As4BGa2Sc [Pm] by GGA-PBE -> crystal density 4.606 g cm⁻³, avg. NN distance rNN 2.317 angstrom, a 6.635 angstrom, b-axis lattice constant 3.874 angstrom, c-axis length 6.943 angstrom, β angle of the conventional unit cell 90.03 °
As2B3InN6 [P3m1], P = 8 GPa by PBE+D3(BJ) -> crystal density 4.975 g cm⁻³, avg. NN distance rNN 1.768 angstrom, mean distance between the indium site and the 3 closest atoms 2.273 angstrom
InN4Sc3 [C2/m], C2/m site ordering, fraction of unlike pairs = 46% by GGA-PBEsol -> crystal density 5.511 g cm⁻³, avg. NN distance rNN 2.229 angstrom, a 11.08 angstrom, b-axis lattice constant 6.370 angstrom, c-axis length 5.539 angstrom, β angle of the conventional unit cell 109.5 °
NbSi4Ta3 [Pmm2] by GGA-PBEsol -> crystal density 9.933 g cm⁻³, avg. NN distance rNN 2.648 angstrom, a 3.216 angstrom, b-axis lattice constant 7.974 angstrom, c-axis length 4.876 angstrom, mean distance between the niobium site and the 10 closest atoms 2.759 angstrom